Relaxed structures from a DFT study of Hf on Al's site next to interstitial H in AlN (P63mc)

They can include metastable forms, forms that only their symmetry keeps from distorting, and reference structures, such as a clean host or a free molecule. Many lattices were held, and may come from another functional. Learned potentials proposed many of the starting structures, and made any amorphous part.

A supercell with the defect (79 Al, 1 H, 1 Hf and 80 N atoms), relaxed in r2SCAN:
161
Lattice="-12.4285 0 0 6.2142 -5.3817 9.9579 -1.5536 13.4542 0" pbc="T T T"
Al -6.177 1.727 0.034
Al -12.43 1.798 0
Al -7.756 4.471 0
Al -4.656 4.472 0.006
Al -1.552 4.489 0.002
Al -6.202 7.149 0.005
Al -12.442 7.166 0.001
Al -3.111 7.174 0.002
Al -4.669 9.879 0.001
Al -6.26 12.622 0.031
Al -3.133 12.563 0.002
H -6.199 0.009 0.598
N -10.882 -0.898 1.895
N -1.549 -0.894 1.901
N -9.316 1.794 1.893
N -3.102 1.793 1.897
N 0.005 1.792 1.899
N -10.874 4.485 1.897
N -7.77 4.489 1.902
N -4.654 4.493 1.909
N -1.55 4.483 1.905
N -9.322 7.177 1.893
N -6.213 7.171 1.906
N -3.105 7.175 1.905
N -0.004 7.169 1.902
N -10.881 9.859 1.894
N -7.767 9.871 1.888
N -4.658 9.862 1.906
N -1.557 9.866 1.902
N -7.799 -0.914 2.01
N -4.627 -0.909 1.952
N -6.206 1.832 1.954
Al -10.872 0.896 2.49
Al -7.757 0.925 2.531
Al -4.655 0.9 2.509
Al -1.552 0.897 2.49
Al -9.32 3.593 2.492
Al -6.212 3.611 2.503
Al -3.107 3.583 2.486
Al 0.005 3.585 2.486
Al -10.873 6.277 2.484
Al -7.772 6.279 2.488
Al -4.656 6.281 2.497
Al -1.557 6.275 2.494
Al -9.321 8.97 2.483
Al -6.213 8.968 2.485
Al -3.108 8.965 2.492
Al -0.006 8.962 2.483
Al -10.914 11.639 2.522
Al -7.74 11.656 2.528
Al -4.642 11.656 2.5
Al -1.56 11.663 2.488
N -9.335 -1.797 4.406
N -6.211 -1.798 4.412
N -3.098 -1.791 4.397
N 0.002 -1.789 4.382
N -7.771 0.906 4.415
N -4.658 0.901 4.405
N -1.55 0.896 4.392
N 1.558 0.894 4.389
N -9.323 3.588 4.392
N -6.218 3.601 4.403
N -3.11 3.581 4.383
N 0.008 3.582 4.382
N -7.774 6.28 4.387
N -4.659 6.282 4.405
N -1.558 6.275 4.401
N 1.557 6.276 4.378
N -9.319 8.97 4.38
N -6.221 8.97 4.38
N -3.108 8.966 4.401
N 0.005 8.97 4.375
Al -7.773 -0.897 4.98
Al -4.654 -0.895 4.983
Al -1.547 -0.898 4.986
Al 1.548 -0.897 4.992
Al -9.326 1.798 4.992
Al -6.212 1.803 4.985
Al -3.103 1.79 4.984
Al 0.004 1.789 4.978
Al -7.773 4.489 4.984
Al -4.66 4.479 4.976
Al -1.551 4.465 4.957
Al 1.553 4.487 4.98
Al -9.326 7.177 4.977
Al -6.225 7.179 4.971
Al -3.108 7.175 4.992
Al 0.01 7.178 4.958
Al -7.77 9.863 4.986
Al -4.673 9.873 4.961
Al -1.543 9.874 4.961
Al 1.559 9.864 4.976
N -3.134 -3.571 6.846
N 0.017 -3.58 6.846
N -1.55 4.447 6.844
N 0.012 7.184 6.843
N -6.216 -3.588 6.88
N 3.126 -3.58 6.858
N -7.768 -0.894 6.879
N -4.665 -0.892 6.88
N -1.546 -0.905 6.885
N 1.554 -0.9 6.887
N -6.218 1.794 6.881
N -3.104 1.785 6.883
N 0.005 1.782 6.876
N 3.102 1.796 6.887
N -7.775 4.487 6.883
N -4.663 4.468 6.871
N 1.549 4.49 6.881
N -9.331 7.178 6.875
N -6.232 7.18 6.867
N -3.108 7.175 6.934
Al -1.507 6.237 7.386
Al -4.704 6.255 7.438
Al -3.116 9.031 7.388
Al 0.021 8.981 7.439
Al -6.217 -1.791 7.466
Al -3.113 -1.783 7.463
Al 0.008 -1.803 7.49
Al 3.111 -1.795 7.469
Al -7.771 0.897 7.469
Al -4.665 0.899 7.468
Al -1.548 0.889 7.472
Al 1.555 0.889 7.477
Al -6.225 3.582 7.468
Al -3.106 3.578 7.461
Al 0.007 3.571 7.464
Al 3.099 3.59 7.475
Al -7.786 6.28 7.469
Al 1.545 6.287 7.484
Al -6.22 8.973 7.462
Al 3.107 8.971 7.469
N 1.633 -4.439 9.302
N -1.608 -4.298 9.253
N -1.425 6.136 9.252
N -4.792 6.205 9.329
N -4.664 -4.485 9.366
N 4.677 -4.481 9.367
N -6.214 -1.789 9.369
N -3.126 -1.754 9.362
N 0.014 -1.814 9.388
N 3.121 -1.783 9.369
N -4.67 0.907 9.368
N -1.549 0.889 9.371
N 1.561 0.883 9.374
N 4.655 0.895 9.37
N 0.022 3.545 9.365
N -6.241 3.566 9.368
N -3.114 3.579 9.364
N 3.096 3.588 9.373
N -7.806 6.277 9.366
N 1.532 6.296 9.383
Al 3.133 -3.573 9.948
Al -3.149 -3.525 9.95
Al -1.524 4.414 9.946
Hf -3.034 7.22 9.887
Al -4.671 -0.879 9.957
Al -3.107 1.781 9.953
Al -4.694 4.442 9.954
Al 4.645 4.484 9.957
Al -6.271 7.171 9.956
